Computed values

compound & symmetry & system & method & remark & result \\
\hline
Ni_n cluster (n = 2) adsorbed on a 1T-phase HfS$_{2}$ monolayer & - & most favorable lying-down configuration & r2SCAN+rVV10 & - & shortest Ni-Ni distance in the cluster 2.35 angstrom; distance to the nearest surface S atom 2.11 angstrom; total Bader charge of the cluster 0.43 e; net Hirshfeld spin moment of the cluster 0.0 Bohr magnetons; cluster–support adhesion energy, E$_{adh}$ (gas-phase cluster fixed in the adsorbed geometry as reference, positive for binding) 5.72 eV \\
ZnF$_{2}$ (110) & - & reaction Zn* + F* + CH3OH(g) → Zn(OCH3)* + HF(g) at a top Zn atom (originally bonded to 5 F), simulation cell with a 1.65 nm² cross-section parallel to the surface & HSE06-D3(BJ)//r2SCAN+rVV10 & not checked against measurements & ligand uptake energy (negative = exothermic) 0.04 eV \\
amorphous In-Ga-Zn oxide (In:Ga:Zn = 2:1:1) & - & O atom (bonded to 2 In, 1 Ga and 1 Zn; 3.19 Å from the defect) at an O vacancy holding one H (charge +1; as H on metal; the missing O was bonded to 1 In, 1 Ga and 2 Zn; nearest metals In at 1.9 Å, Zn at 2.0 Å, Zn at 2.1 Å, Ga at 2.2 Å and Ga at 3.6 Å) & LAK on r2SCAN geometries & such values missed their lab check; a learned potential made the glass; the sign means little, as η is near 1 & ¹⁷O quadrupole coupling C_Q (eQV_zz/h) 0.98 MHz \\
8-cation-layer CeO$_{2}$(110) slab (fluorite, Fm-3m) in vacuum & - & HF uptake: 2 per 42 Å² per face & one-shot HSE06 on r2SCAN+rVV10 orbitals and geometries & this method missed its lab check; sensitive to the arrangement of H; the k-mesh can miss a band edge & ionisation energy from the bulk band edge (face with the higher vacuum level) 9.23 eV; ionisation potential from the bulk valence band maximum at the lower-vacuum-level face 7.33 eV \\
Ru in place of an interfacial Al atom in the RuAl(110)/Ti(0001) coincidence cell & - & one antisite defect in every 1.26 nm², 10:18 surface cells coincident, 5.3° twist, Ti lattice strained by -2.2% and -4.2% & RPBE & the same calculation in r2SCAN missed its lab check; an idealized interface, with no sites tried inside the Ti; a lower structure may exist; a lower, rearranged form isn't counted; the conductor would break within itself first & ΔW$_{sep}$ per antisite (Rice–Wang), antisite on the RuAl fracture surface, negative if embrittling 0.60 eV \\
amorphous HfO$_{2}$ film surface with an areal OH density of 6.7/nm² & - & (cyclopentadienyl)tris(dimethylamido)hafnium adsorbed on a full inhibitor layer of ethanethiol (bound by EtSH + OH* → C2H5S* + H2O; 3.3 per nm²), 10 Pa gas pressure, 1.19 nm² cell & transition-state theory on ωB97M-V//r2SCAN+rVV10 & not checked against measurements; one patch of a glass that a learned potential made; with estimated vibrations & lg θ$_{eq}$ for molecular adsorption at 250 °C, with no reactions considered -6.1 \\
amorphous oxide with a metal composition of In:Ga:Zn = 3:1:2 & - & Zn atom (bonded to 6 O at 1.98 to 2.34 Å), undefected host, quenched structure no. 5 & HSE06 on r2SCAN geometries & such values missed their lab check; a learned potential made the glass & C_Q(⁶⁷Zn) 14.8 MHz \\
TS for inward diffusion of O at Ir(111) & - & between the most favorable site in the first 2.15 Å below the surface and the most favorable one 2.15–4.3 Å down, 1.7 O atoms/nm² & rev-vdW-DF2 & magnetic, but relaxed without spin; the saddle leads to a state with a displaced host atom & maximal displacement magnitude among host atoms 1.41 angstrom; elastic energy of the host crystal 4.91 eV \\
amorphous oxide with a metal composition of In:Ga:Zn = 2:2:1 & - & O atom (bonded to 2 In and 1 Ga; 2.97 Å from the defect) (the higher in coupling of 2 such) at interstitial H (charge -1; as H on metal; nearest metals In at 1.9 Å, In at 2.0 Å, In at 2.8 Å, In at 3.1 Å and In at 3.4 Å) & r2SCAN & such values missed their lab check; a learned potential made the glass; usually not the lowest form at this charge & ¹⁷O quadrupole coupling C_Q (eQV_zz/h) 5.30 MHz; asymmetry parameter of the nuclear quadrupole interaction 0.71 \\
α-cristobalite SiO$_{2}$(101) surface with 4.9 single silanol groups per nm² & - & band of the O-H stretch of hydrogen-bonded OH bonded to Hf and Si (one mode per cell) at the reacting site before the step O-HfCl3* + NH3 → O-HfCl2(NH2)* + HCl (earlier: HfCl4 binds at O-H and loses Cl as HCl), cell covering 1.6 square nanometres & PBEsol & such values missed their lab check in r2SCAN+rVV10 & band position (harmonic approximation) 3267 cm^-1 \\
gas-phase reaction V(OiPr)4 → VH(OiPr)3 + Me2CO & - & - & transition-state theory on PBE0-D3(BJ) & not checked against measurements; the saddle lies below the separated products & log10(k∞/s⁻¹) at 200 °C -7.4; log10(k∞/s⁻¹) at 300 °C -3.7; log10(k∞/s⁻¹) at 400 °C -1.1 \\
SrNi3Ge2 & P63/mmc & r2SCAN structure & r2SCAN & - & ρλ along the a axis at constant λ 9.13 ×10⁻¹⁶ Ω m²; ρλ along the c axis at constant λ 127 ×10⁻¹⁶ Ω m²; resistivity × mean free path (constant MFP, based on direction-averaged conductivity) 13.2 ×10⁻¹⁶ Ω m² \\
Si & - & substitutional aluminum impurity next to a substitutional boron impurity, charge -1, spin 1/2, about C3v symmetry, nucleus: Si with 4 Si at 2.36 to 2.37 Å, 6.11 Å from the atom with the most spin, mean of 3 alike & DD-PBE0 on HSE06 geometries & probably depends on the cell's size & Voronoi spin population of the atom 0.016 electrons \\
conversion of adsorbed CCHCHC and adsorbed oxygen into adsorbed CCHCC and adsorbed OH on W(110) & - & - & rev-vdW-DF2 & not checked against measurements & reaction energy with each species adsorbed separately 1.26 eV \\
tetragonal SrTiO$_{3}$ & I4/mcm, #140 & oxygen–strontium divacancy, charge +1, spin 1/2, on the O site with 4 Sr and 2 Ti at a mean 2.49 Å, about C1 symmetry, nucleus: Sr with 12 O at 2.64 to 2.96 Å, 2.94 Å from the atom with the most spin & HSE06 & this charge is never the stable one; some of the distortion may be the host's own & ⁸⁷Sr quadrupole coupling e²Qq/h -19.1 MHz; nuclear quadrupole coupling asymmetry η 0.73; Voronoi spin population of the atom -0.004 electrons; integrated s spin density inside the atomic PAW sphere -0.001 electrons; integrated d spin density inside the atomic PAW sphere -0.002 electrons \\
gas-phase dissociation ZnMe(CF3) → ZnMe + CF3 & - & - & PBE0-D3(BJ)//ωB97X-D3(BJ) & not checked against measurements & BDE at 0 K 3.02 eV \\
Mo & Im-3m & - & PBEsol on rescaled r2SCAN geometries & not checked against measurements & bulk Sharvin conductance per unit area in the [110] direction at 300 K 1.23 ×10¹⁵ S/m² \\
Cu$_{2}$O(100) with 5.6 bridging OH/nm² (model of native copper oxide) & - & reaction [C2H5O]* + Hf(NMe2)4 → NMe2* + [C2H5O]Hf(NMe2)3 (Hf(NMe2)4 = tetrakis(dimethylamido)hafnium) at a full inhibitor layer of ethanol (bound by EtOH + OH* → C2H5O* + H2O; 5.6 per nm²), less one molecule per cell,, 10 Pa gas pressure, 1.43 nm² cell & transition-state theory on rev-vdW-DF2//r2SCAN+rVV10 & not checked against measurements; from a constrained structure, not a true saddle; with estimated vibrations & log10 of the rate constant from the adsorbed state in s⁻¹ at 250 °C -17.5 \\
4H-SiC & P63mc & interstitial F next to interstitial O, 4H polytype, charge 0, spin 1/2, about Cs symmetry, nucleus: Si with 1 O at 1.75 Å, 1 F at 1.80 Å and 3 C at 1.89 Å, 2.72 Å from the atom with the most spin & PBEsol on HSE06 geometries & this charge is never the stable one & Voronoi spin population of the atom 0.020 electrons \\
gas-phase reaction GaMe2Cl + HF → GaMeFCl + CH4 & - & - & CCSD(T)//PBE0-D3(BJ) & not checked against measurements; the barrier from the reactants' complex may be much higher & one-step activation enthalpy at 298 K relative to the separated reactants 44.5 kJ mol⁻¹ \\
Ga-Zn-O in the amorphous phase (Ga:Zn at. ratio 1:2) & - & H atom (neighbours Zn at 1.69 Å (which has 3 O), Zn at 1.72 Å (4 O); nearest O at 2.54 and 2.59 Å) at interstitial H (charge -1; as H on metal; nearest metals Zn at 1.7 Å, Zn at 1.7 Å, Zn at 2.6 Å, Ga at 2.6 Å and Zn at 3.4 Å) & r2SCAN & such values missed their lab check, which had only other elements; a learned potential made the glass; usually not the lowest form at this charge & ²H C_Q -0.040 MHz; asymmetry parameter of the nuclear quadrupole interaction 0.65 \\
bare AlN(10$\bar{1}$0) following fluorine adsorption, 19.4 × 10¹⁴ cm⁻² F added & - & removal of one surface atom as AlF3(g), simulation cell with a 0.93 nm² cross-section parallel to the surface & HSE06//r2SCAN+rVV10 & not checked against measurements; a rebuilt layer, which a real surface needn't reach; an upper bound & ΔE$_{removal}$ at the most favorable site found, with any ligands drawn from the surface 2.46 eV \\
gas-phase dissociative electron attachment e⁻ + MoCl4(OtBu) → MoCl3(OtBu)⁻ + Cl & - & - & ωB97M-V//ωB97X-D3(BJ) & not checked against measurements; far from the other functionals & thermodynamic threshold (T = 0 K) -0.07 eV \\
the Σ9 (110) twist grain boundary in bcc Nb & - & - & PBEsol & not checked against measurements; the cut leaves faces that lie above the crystal's plain ones & ideal work of separation 4.43 J/m^2 \\
tetragonal BaTiO$_{3}$ & P4mm, #99 & germanium incorporated on the barium sublattice & HSE06 & the perfect host is probably unstable at 0 K & Ge–O nearest-neighbour bond length for charge +2 1.79 angstrom; displacement of Ge from the lattice site in charge state +2 1.40 angstrom; Ge–O nearest-neighbour bond length for charge +1 1.91 angstrom; displacement of Ge from the lattice site in charge state +1 1.09 angstrom; Ge–O nearest-neighbour bond length for charge 0 1.95 angstrom; displacement of Ge from the lattice site in charge state 0 0.82 angstrom \\
splitting of surface-bound Mo(NH$_{2}$)Cl$_{3}$ into surface-bound Mo(NH$_{2}$)Cl$_{2}$ and one chlorine adatom on the (001) face of beta-Mo$_{2}$N terminated by molybdenum and nitrogen & - & - & rev-vdW-DF2 & this method missed its lab check & E$_{TS}$ − E$_{IS}$, with the adsorbed reactant as initial state 0.49 eV \\
the gas-phase ion-pair formation e⁻ + Si(SiCl3) → Si⁺ + SiCl3⁻ + e⁻ & - & - & CCSD(T)//ωB97X-D3(BJ) & not checked against measurements & thermodynamic threshold (T = 0 K) 7.89 eV \\
Bi in place of Pb at the 180° domain wall on (100) in tetragonal PbTiO3 & - & with a and b clamped to SrTiO3, charge +1, defect at (0, 0, 0) of the non-polar parent's cell, one defect per 65 Å² of wall & HSE06 on r2SCAN+rVV10 geometries & not checked against measurements; uncorrected for its images' field, which can attract the wall & defect–domain-wall binding energy (positive = attractive) 0.020 eV; defect energy offset between the two domains, magnitude 0.003 eV \\
asymmetric grain boundary in FeB-type TiSi with boundary planes (7 $\bar{1}$ 2) and (5 $\bar{3}$ $\bar{2}$) and a misorientation angle of 51° & - & - & PBEsol + Landauer transport & the same calculation in r2SCAN missed its lab check on pure metals' clean boundaries; a lower structure may exist & resistance–area product (RA) 5.74 fΩ m²; average reflection probability R for electrons incident from the (7 $\bar{1}$ 2) grain 58.6 %; average reflection probability R for electrons incident from the (5 $\bar{3}$ $\bar{2}$) grain 59.0 %; area-normalised Landauer conductance, G/A 0.1025 ×10¹⁵ S/m² \\
gas-phase dissociative ionization e⁻ + BMe(NH2) → B(NH2)⁺ + CH3 + 2 e⁻ & - & - & B2GP-PLYP-D3(BJ)//ωB97X-D3(BJ) & not checked against measurements & thermodynamic threshold (T = 0 K) 11.81 eV \\
gas-phase reaction AlMe2Cl(NH3) → AlMe2Cl + NH3 & - & - & a collision-limit estimate on r2SCAN-D4//PBE0-D3(BJ) & not checked against measurements & upper bound on log10(k∞/s⁻¹) at 200 °C 4.7; upper bound on log10(k∞/s⁻¹) at 300 °C 6.8; upper bound on log10(k∞/s⁻¹) at 400 °C 8.3 \\
amorphous oxide with a metal composition of In:Ga:Zn = 4:2:3 & - & Zn atom (bonded to 4 O; to 5 O without the defect; 2.25 Å from the defect) at an O vacancy holding one H (charge +1; as H on metal; the missing O was bonded to 2 In and 2 Zn; nearest metals In at 2.0 Å, Zn at 2.2 Å, In at 2.3 Å, Zn at 2.6 Å and In at 3.4 Å) & r2SCAN & such values missed their lab check; a learned potential made the glass; the sign means little, as η is near 1 & C_Q(⁶⁷Zn) -12.2 MHz; asymmetry parameter of the nuclear quadrupole interaction 0.97 \\